DFT results

When CaAg<sub>6</sub>Al<sub>2</sub> in P4/mmm, #123 is calculated with DFT (r2SCAN), the atomic volume is 19 Å3/atom. When Fe<sub>3</sub>CoAl in R-3m, #166 is calculated with DFT (r2SCAN), the atomic volume is 12 Å3/atom. We ran r²SCAN+U on Li3MnCr2O6 in P-1 and found that its atomic volume is 9 Å3/atom. When La<sub>6</sub>MgSi<sub>2</sub> in Immm, #71 is calculated with DFT (r2SCAN), the atomic volume is 32 Å3/atom. We ran DFT (r2SCAN) on ScAu4 in I4/m and found that its atomic volume is 18 Å3/atom. When MgRuO<sub>4</sub> in Cmmm, #65 is calculated with DFT (r2SCAN), the atomic volume is 11 Å3/atom. When AgCd2 in Fm-3m is calculated with DFT (r2SCAN), the atomic volume is 23 Å3/atom. When U<sub>5</sub>O<sub>4</sub>S<sub>5</sub> in I4/mmm, #139 is calculated with DFT (r2SCAN), the atomic volume is 19 Å3/atom.